Computed values

Within optB88-vdW//rev-vdW-DF2, the (010) surface of HfSi (hafnium monosilicide) (Pnma, #62) (axes: 6.9 × 3.8 × 5.2 Å) (remark: not checked against measurements) is found to have a surface energy of 1.95 J/m².
Within ωB97X-D3(BJ), the gas-phase formation of RhCl2I and HCl from RhCl3 and HI by protonolysis (remark: a ground state's spin is unsure) is found to have a Rh-Cl distance (reacting bond in the first reactant) of 2.16 Å, a Rh-Cl Mayer bond order (reacting bond in the first reactant) of 1.09 and a Hirshfeld charge on the Rh in the first reactant of 0.47 e.